{"formula": "monoclinic ordered Ta1.5Nb0.5CoSi2", "sg": "C2", "xc": "PET-OMat-S (machine-learned potential)", "enthalpy of formation [eV atom⁻¹]": -0.7}
{"formula": "monoclinic Ba2SrIrO6", "sg": "C2/m", "xc": "revTPSS", "remark": "doubtful: it includes the strain energy of another functional's geometry", "enthalpy of formation [eV atom⁻¹]": -2.1}
{"formula": "rhombohedral Ti3TaNb3C7", "sg": "R3m", "xc": "GGA-PBEsol", "enthalpy of formation [eV atom⁻¹]": -0.8}
{"formula": "monoclinic In2Al2BAs5", "sg": "Cm", "xc": "HSE", "enthalpy of formation [eV atom⁻¹]": -0.3}
{"formula": "Y2VAsO8", "sg": "I-4m2", "xc": "r²SCAN", "enthalpy of formation [eV atom⁻¹]": -3.0}
{"formula": "IrNi2Sb6", "sg": "P-31m", "xc": "r2SCAN+rVV10", "remark": "doubtful: it includes the strain energy of another functional's geometry", "enthalpy of formation [eV atom⁻¹]": -0.2}
{"formula": "BaCaSnAs2", "sg": "Cmc21", "xc": "GGA-PBEsol", "enthalpy of formation [eV atom⁻¹]": -0.9}
{"formula": "tetragonal CsK2OCl", "sg": "P4/mbm", "xc": "GGA-PBEsol", "enthalpy of formation [eV atom⁻¹]": -1.4}